Calculated properties

TiMgO3 in R-3c was studied in r2SCAN, where its calculated smallest direct gap equals 2.871 eV. Experimentally, TiMgO3 (geikielite, R-3) has a band gap of 3.7 eV.